DFT results

crystal, space group, functional, result
CuPtCl₅, C2/c, r2SCAN+rVV10, DOS at E_F with SOC 0.56 per eV per atom; cohesion energy calculated with SO coupling 2.95 eV/atom
NdIr₄B₄, P4₂/n, r2SCAN, DOS at E_F with SOC 0.27 per eV per atom